First-principles data

P2<sub>1</sub>/c ZrO<sub>2</sub>(11-1) on Im-3m Nb(100) was studied in r²SCAN+rVV10 (remark: this method missed its lab check), where its film-normal component of the film material's bulk static dielectric tensor equals 19.4 and its bulk ε<sub>∞</sub>,zz of the film material (z along the film normal) equals 4.82. Within r²SCAN, largely disordered W<sub>3</sub>Ba/amorphous Al<sub>2</sub>O<sub>3</sub>, with 7 O/nm² at the interface (remark: a learned potential made the glass) is found to have a work function of the separated electrode of 2.429 eV.